Calculated properties

[ωB97M-V with measured sublimation enthalpies] Mo(CH2CHCHCH2)3 (g) + 3 CH3OH (g) = Mo (s) + 6 C2H4 (g) + 3 HCHO (g) (remark: this method missed its lab check): reaction enthalpy at 298 K = 1.96 eV